Computed values

crystal, symmetry, theory, calculated minimum direct band gap [eV]
K2AgAuS2, No. 12, HSE03, 3.130